Simulation summary

FeGa4 intermetallic (space group P4/mmm, #123), (110) slab; r²SCAN; WF 4.1 eV
Sc8Zr4ReCo2InSi2 (space group Immm); r²SCAN; bulk elastic modulus 90 GPa
strontium zinc tantalum oxide Sr4Zn2Ta2O11 (space group Cm, #8); HSE06; computed minimum direct energy gap 4.33 eV
delta-yttrium disilicate (space group Pnma, #62); HSE06; computed band gap 7.0 eV
CaIn2Te2Se2 (space group R-3m, #166); HSE06+D3; volume per atom 32 Å3/atom
Ag2S (silver sulfide) (space group Cmcm, #63), (130) slab; r²SCAN; specific surface energy 0.4 J/m²
Sr2InSb2F (space group P42/mcm), (110) surface; r2SCAN+rVV10; valence band maximum below the vacuum level 3.5 eV
four-layer hexagonal barium ruthenate; r²SCAN; area-averaged γ of the equilibrium crystal shape (ECS) 1.07 J/m²; percentage of total facet area from the dominant form in the equilibrium morphology 36 %; flatness of the crystal's equilibrium form 1; elongation of the Wulff shape 1.23; equilibrium crystal shape (ECS) sphericity Ψ 0.96; formation energy ΔEf for a 5 nm crystallite -1.933 eV/atom
RbAg2AsS4 (space group I-42m), elements: metals; r²SCAN; formation energy of the most stable exchange antisite pair 1.09 eV
orthorhombic calcium hafnate (space group Pnma, #62), O monovacancy; the study of a defect in DD-RSH-CAM (with r2SCAN's lattice and size correction); anion vacancy donor level below the conduction band minimum (DD-RSH-CAM) 2.18 eV; depth of the deepest CTL from the closest band edge (DD-RSH-CAM functional) 3.13 eV
SnGe3O8 (space group Immm); r²SCAN; modulus of elasticity in shear 125 GPa; E-modulus 319 GPa
La3CBi (space group Pnma, #62), (102) slab; r²SCAN; WF 3.1 eV